Calculated properties

## Al2VHf (#123)
DFT (PBEsol) results
K0: 130 GPa

## TaMoCo4 (F-43m)
SevenNet-l3i5 (machine-learned potential) results
K0: 226 GPa

## Cu4IrHf (#216)
DFT (PBEsol) results
K0: 205 GPa

## Ni4La2AsPN2 (#38)
DFT (PBEsol) results
K0: 163 GPa

## ZnAgMg (#74)
MACE-MPA-0 (machine-learned potential) results
K0: 68 GPa

## OsRe7 (#187)
DFT (PBEsol) results
K0: 408 GPa

## PbLiCa (#139)
DFT (PBEsol) results
K0: 30 GPa

## Hg2Ag4CaSr5 (#12)
PET-OMat-S (machine-learned potential) results
K0: 29 GPa

## W2B3 (#44)
DFT (PBEsol) results
K0: 343 GPa

## ScSr2O3H (#107)
MACE-MPA-0 (machine-learned potential) results
K0: 100 GPa

## TaWSi2 (#187)
DFT (PBEsol) results
K0: 207 GPa

## V2CuLiMg2O8 (#38)
PET-MAD-S 1.6 (machine-learned potential) results
K0: 113 GPa

## PbSi5C6 (#157)
DFT (PBEsol) results
K0: 198 GPa

## B2NP (#26)
DFT (PBEsol) results
K0: 235 GPa

## Ni2In (Fd-3m)
BEEF-vdW results
K0: 123 GPa

## MoWTaAg (#35)
PET-OMat-S (machine-learned potential) results
K0: 189 GPa

## W3MoO12 (#1)
PET-OMat-S (machine-learned potential) results
K0: 41 GPa

## Ag2CaGeS4 (#23)
SevenNet-0 (machine-learned potential) results
K0: 34 GPa

## cotunnite-type magnesium hydride
DFT (PBEsol) results
K0: 66 GPa
measured: MgH2 (PbO2 type): bulk modulus 44 GPa

## RuNbZr (#107)
hybrid DFT (HSE06) results
K0: 193 GPa

## PbGe5 (P-4m2)
PET-OMAD-S (machine-learned potential) results
K0: 53 GPa

## TiNiAl2 (Cmcm)
PET-OMat-S (machine-learned potential) results
K0: 130 GPa

## In2ScAg3Te6 (#5)
SevenNet-0 (machine-learned potential) results
K0: 37 GPa

## AlInMgTe4 (#82)
PET-OMat-S (machine-learned potential) results
K0: 23 GPa